DFT results

Formula  Symmetry  System  Theory  Result  experimental value
monoclinic ordered Sc0.5Al0.5N  Cm  -  DFT-PBE  lattice parameter a 17.61 Å; b 3.330 Å; cell parameter along the c axis 5.094 Å; β (conventional cell) 90.11 °  -
tetragonal ordered Ga0.75Al0.25As  P-4m2  Sn-for-Ga substitution (site 2 of 2), doped with 16.7% tin and biaxially strained by +1% in the (001) plane  DFT-PBEsol  lattice parameter a 4.066 Å; average bond length at the dopant site (4 nearest neighbors) 2.648 Å; relative change in mean atomic volume 2.689 %  -
cubic WOs2Al  Fm-3m  -  DFT-PBE  lattice parameter a 6.162 Å  -
monoclinic AlGaNP  Pm  C-for-N substitution (site 3 of 6), 8.33% C-doped  DFT-PBE  lattice parameter a 6.079 Å; b 3.496 Å; cell parameter along the c axis 17.73 Å; average bond length at the dopant site (4 nearest neighbors) 2.027 Å; relative change in mean atomic volume -0.189 %  -
cubic CoSe2  Pa-3  Te substituting for Se, 6.25% Te  DFT-PBE  lattice parameter a 5.879 Å; average bond length at the dopant site (4 nearest neighbors) 2.551 Å; relative change in mean atomic volume 2.006 %  -
ZrTiO4  Pmmm  -  DFT-r2SCAN  lattice parameter a 3.126 Å; b 6.689 Å; cell parameter along the c axis 6.729 Å; theoretical density 4.794 g cm⁻³; average nearest-neighbor distance ⟨dNN⟩ 2.009 Å; mean Zr–neighbor distance (6 nearest neighbors) 2.070 Å  ZrTiO4 (orthorhombic, Pbcn): density = 5.15 g/cm³ (theoretical density from unit cell)
tetragonal CdPb3O4  P4mm  -  PBE+D3(BJ)  lattice parameter a 4.166 Å; cell parameter along the c axis 8.767 Å; theoretical density 8.708 g cm⁻³; average nearest-neighbor distance ⟨dNN⟩ 2.309 Å; avg. interlayer spacing 8.767 Å  -
orthorhombic Li2GaAlO4  C222_1  Sn-for-Ga substitution, 1-in-4 replacement  DFT-PBE  lattice parameter a 7.516 Å; b 7.661 Å; cell parameter along the c axis 6.416 Å; average bond length at the dopant site (4 nearest neighbors) 2.089 Å; relative change in mean atomic volume 3.402 %  -
monoclinic ordered Sn0.125Ge0.875Se  Cm  Cl-for-Se substitution (site 6 of 6), 1-in-16 replacement  r2SCAN+rVV10  lattice parameter a 9.041 Å; b 7.651 Å; cell parameter along the c axis 11.03 Å; average bond length at the dopant site (3 nearest neighbors) 2.857 Å; relative change in mean atomic volume -0.979 %  -
hexagonal MgCo2  P6_3/mmc  Pt-for-Co substitution (site 2 of 2), 1-in-24 replacement  DFT-PBEsol  lattice parameter a 4.771 Å; cell parameter along the c axis 7.770 Å; average bond length at the dopant site (6 nearest neighbors) 2.505 Å; relative change in mean atomic volume 1.516 %  -
trigonal TaWS2Se2  P3m1  vanadium-for-Ta substitution, 1-in-4 replacement  PBE+D3(BJ)  lattice parameter a 3.274 Å; cell parameter along the c axis 12.35 Å; average bond length at the dopant site (6 nearest neighbors) 2.455 Å; relative change in mean atomic volume -1.191 %  -
cryolite-type Na3ScCl6  -  Zr-for-Sc substitution, 1-in-4 replacement  DFT-PBE  lattice parameter a 6.808 Å; b 7.218 Å; cell parameter along the c axis 12.14 Å; average bond length at the dopant site (6 nearest neighbors) 2.559 Å; relative change in mean atomic volume 0.725 %  -
monoclinic ordered InP0.5As0.5  Cm  -  DFT-PBE  lattice parameter a 7.432 Å; b 4.296 Å; cell parameter along the c axis 7.443 Å; theoretical density 4.971 g cm⁻³; average nearest-neighbor distance ⟨dNN⟩ 2.607 Å; mean In–neighbor distance (4 nearest neighbors) 2.631 Å  -
hcp Co  -  -  DFT-PBEsol  lattice parameter a 2.455 Å; cell parameter along the c axis 3.971 Å; theoretical density 9.442 g cm⁻³; average nearest-neighbor distance ⟨dNN⟩ 2.440 Å; mean Co–neighbor distance (12 nearest neighbors) 2.447 Å  a = 2.51, c = 4.068 Å (hcp, 298 K), density = 8.85 g/cm³ (hcp, 298 K)
CrSn2  P6222  -  DFT-PBEsol  lattice parameter a 5.236 Å; cell parameter along the c axis 7.421 Å; theoretical density 8.181 g cm⁻³; average nearest-neighbor distance ⟨dNN⟩ 2.888 Å; shortest interatomic distance d_min 2.888 Å  -
cubic GeTe  Fm-3m  -  DFT-PBEsol  lattice parameter a 5.893 Å; theoretical density 6.500 g cm⁻³; average nearest-neighbor distance ⟨dNN⟩ 2.946 Å; shortest interatomic distance d_min 2.946 Å  a = 6.01 Å (β, rock-salt, high-temperature phase, stable above 630-700 K), density = 6.14 g/cm³ (halite)